otherwise clean InAs(111)B-2×2, reaction Cl* → Cl(g) (desorption of a radical) at a surface As adatom, adjacent to a bare arsenic site, in-plane cell area 1.92 nm² by HSE06-D3(BJ)//r2SCAN+rVV10 (remark: not checked against measurements) -> energy cost of desorption 1.55 eV
otherwise clean InP(111)A (2×2), reaction Cl* → Cl(g) (desorption of a radical) at a surface In atom, adjacent to a bare phosphorus site, in-plane cell area 1.80 nm² by HSE06-D3(BJ)//r2SCAN+rVV10 (remark: not checked against measurements) -> energy cost of desorption 2.44 eV
otherwise H-passivated diamond(001)-2×1, reaction SiH3* → SiH3(g) (desorption of a radical) at a surface C atom, H on an adjacent C, 1.01 nm² surface cell by RPBE//r2SCAN+rVV10 (remark: not checked against measurements) -> energy cost of desorption 2.79 eV